{"compound": "rhombohedral K2Fe2PdO5", "space_group": "R32", "method": "r2SCAN", "net magnetic moment μ [μ_B/atom]": 0.0}
{"compound": "RbAg2NbSe4", "space_group": "C2/m", "method": "r2SCAN", "net magnetic moment μ [μ_B/atom]": 0.0}
{"compound": "orthorhombic Tl2PdSe2", "space_group": "Pbam", "method": "r2SCAN+rVV10", "net magnetic moment μ [μ_B/atom]": 0.0}
{"compound": "orthorhombic RbCu2VSe4", "space_group": "Ama2", "method": "PBE", "net magnetic moment μ [μ_B/atom]": 0.0}
{"compound": "cubic Co9P4", "space_group": "Pm-3m", "method": "r2SCAN", "net magnetic moment μ [μ_B/atom]": 0.2}
{"compound": "triclinic ZnMo6S8", "space_group": "P-1", "method": "r2SCAN", "net magnetic moment μ [μ_B/atom]": 0.0}
{"compound": "RbHgCl3", "space_group": "Pm-3m", "method": "r2SCAN", "net magnetic moment μ [μ_B/atom]": 0.0}
{"compound": "tetragonal VF3", "space_group": "I4/mcm", "method": "r2SCAN+U", "net magnetic moment μ [μ_B/atom]": 0.5}
{"compound": "rhombohedral Na2GeB3", "space_group": "R-3m", "method": "r2SCAN+rVV10", "net magnetic moment μ [μ_B/atom]": 0.0}
{"compound": "GeC4F3", "space_group": "P2", "method": "r2SCAN+rVV10", "net magnetic moment μ [μ_B/atom]": 0.0}
{"compound": "monoclinic CsNaP2S6", "space_group": "C2", "method": "r2SCAN+rVV10", "net magnetic moment μ [μ_B/atom]": 0.0}
{"compound": "monoclinic Ba2LaNbO6", "space_group": "C2/m", "method": "HSE06", "net magnetic moment μ [μ_B/atom]": 0.0}
{"compound": "Ba2CuNbO6", "space_group": "Fm-3m", "method": "r2SCAN", "net magnetic moment μ [μ_B/atom]": 0.0}
{"compound": "orthorhombic Li2YNiAl2", "space_group": "Cmcm", "method": "PBE", "net magnetic moment μ [μ_B/atom]": 0.0}
{"compound": "orthorhombic Sr2Ni2GeP", "space_group": "Pnma", "method": "r2SCAN+rVV10", "remark": "the magnetic order is undecided", "net magnetic moment μ [μ_B/atom]": 0.1}
{"compound": "KTi4O8", "space_group": "I4/m", "method": "PBE", "net magnetic moment μ [μ_B/atom]": 0.1}
{"compound": "triclinic C3H7O3Br", "space_group": "P1", "method": "r2SCAN+rVV10", "net magnetic moment μ [μ_B/atom]": 0.0}
{"compound": "tetragonal CaMnCoSi2", "space_group": "P4/nmm", "method": "r2SCAN", "net magnetic moment μ [μ_B/atom]": 0.0}
{"compound": "tetragonal BaAg2S2", "space_group": "I4/mmm", "method": "HSEsol", "net magnetic moment μ [μ_B/atom]": 0.0}
{"compound": "monoclinic LiCrVO4", "space_group": "P2/m", "method": "r2SCAN+U", "net magnetic moment μ [μ_B/atom]": 0.0}
{"compound": "trigonal Ag2PdF6", "space_group": "P-3m1", "method": "r2SCAN", "net magnetic moment μ [μ_B/atom]": 0.0}
{"compound": "monoclinic Rb3CoF6", "space_group": "P2_1/c", "method": "r2SCAN+U", "remark": "the magnetic order is undecided", "net magnetic moment μ [μ_B/atom]": 0.0}
{"compound": "rhombohedral NiMnTc2O6", "space_group": "R3", "method": "r2SCAN", "net magnetic moment μ [μ_B/atom]": 0.1}
{"compound": "monoclinic SmAu2Ge2", "space_group": "P2_1/m", "method": "r2SCAN", "remark": "4f moments left out", "net magnetic moment μ [μ_B/atom]": 0.0}
{"compound": "monoclinic Hg2MnUO6", "space_group": "C2", "method": "r2SCAN+U", "net magnetic moment μ [μ_B/atom]": 0.0}
{"compound": "cubic Ho2Pd3Sb2", "space_group": "Pn-3m", "method": "r2SCAN", "remark": "4f moments left out", "net magnetic moment μ [μ_B/atom]": 0.0}
{"compound": "hexagonal ScCuSb", "space_group": "P6_3mc", "method": "PBE", "net magnetic moment μ [μ_B/atom]": 0.0}
{"compound": "tetragonal K2CrHCl4", "space_group": "P4/mmm", "method": "r2SCAN+U", "net magnetic moment μ [μ_B/atom]": 0.0}
{"compound": "orthorhombic Ca2Pt2Cd", "space_group": "Immm", "method": "r2SCAN", "net magnetic moment μ [μ_B/atom]": 0.0}
{"compound": "tetragonal Li2(N3)Br", "space_group": "P-4m2", "method": "PBE", "net magnetic moment μ [μ_B/atom]": 0.0}
{"compound": "MoFe3Si6", "space_group": "P-4c2", "method": "r2SCAN", "net magnetic moment μ [μ_B/atom]": 0.2}
{"compound": "tetragonal CuGaI4", "space_group": "P-42c", "method": "r2SCAN+rVV10", "net magnetic moment μ [μ_B/atom]": 0.0}